- Ti4InC2Se (P-6m2, no. 187): SevenNet-l3i5 (machine-learned potential) V/N 14.5 A^3/atom
- In3Se2S2 (C2/m, no. 12), ε_biax = -3% in the (001) plane: DFT-LDA average DOS within approximately ±0.2 eV of the Fermi level 0.177 states/eV per atom, energy relative to the unstrained structure 15.21 meV per atom, mean biaxial stress (tension positive) -3.672 GPa
- BaLaAu2Sn2 (P-3m1, no. 164): v2-sregTM average DOS within approximately ±0.2 eV of the Fermi level 0.423 states/eV per atom
- In2Ga2STe3 (P3m1, no. 156), ε_biax = -1.5% in the (0001) plane: DFT-LDA energy relative to the unstrained structure 3.666 meV per atom, mean biaxial stress (tension positive) -1.371 GPa
- W5Fe (P4/mmm): HSE06 hybrid DFT polycrystalline transverse sound velocity 2.820 km/s, θ_D^el 377.1 K
- ZrSi2C3 (I-4m2): GGA-PBEsol formation energy from the elements -0.01 eV atom⁻¹
- Ta2W5 (R-3m, no. 166): HSE06 hybrid DFT formation energy from the elements -0.11 eV atom⁻¹
- Mg3SnO (Pm-3m): GGA-PBEsol computed band-gap energy 0.00 eV
- RuSi (ruthenium monosilicide) (F-43m, no. 216): GGA-PBEsol formation energy from the elements 0.36 eV atom⁻¹; vs observed: RuSi (phase not stated): formation enthalpy -67 kJ/mol (298 K)
- AgMnO2 (C2/m, no. 12), ε_biax = -1% in the (100) plane: r2SCAN meta-GGA (remark: not the ground state) V/N 12.4 A^3/atom
- CoRuAg (I4mm, no. 107): RPA@PBEsol (remark: doubtful: it includes the strain energy of another functional's geometry) formation energy from the elements 0.41 eV atom⁻¹
- IrRhZnGa (F-43m, no. 216): AM05 average DOS within approximately ±0.2 eV of the Fermi level 0.248 states/eV per atom, mean Fermi speed 9.008 10⁵ m/s